DFT results

At the r²SCAN level, LuZnNO (P4/mmm) shows an average volume per atom of 12 Å³/atom. At the PBEsol level, Ag3CuCl4 (I-42m) (+3.6% (100) biaxial strain) shows an average volume per atom of 23 Å³/atom. At the HSE06 level, MgSc2Ti (P4/mmm) shows an average volume per atom of 22 Å³/atom. At the PBEsol level, CaMg2PdPt (Cmcm) shows an average volume per atom of 20 Å³/atom. At the r²SCAN level, Sc4Au4SnGe3 (P-43m) shows an average volume per atom of 21 Å³/atom. At the PBEsol level, Sn3CSi (R3m) shows an average volume per atom of 23 Å³/atom. At the HSE06 level, NbZr2TiN4 (Pmm2) shows an average volume per atom of 11 Å³/atom. At the PET-OMat-S (machine-learned potential) level, RuMoCN (Amm2) shows an average volume per atom of 10 Å³/atom. According to MACE-MPA-0+D3(BJ) (machine-learned potential), Cs2TlVSe4 (I-42m) (uniaxial strain ε = -2.25% along [110]) has an average volume per atom of 34 Å³/atom. According to PBEsol+U, MgZn5S3Se3 (P3m1) has an average volume per atom of 21 Å³/atom. According to r²SCAN+rVV10, CaNbP (P4/nmm) has an average volume per atom of 20 Å³/atom. According to rSCAN, KCdF2Br (P4/mmm) has an average volume per atom of 22 Å³/atom.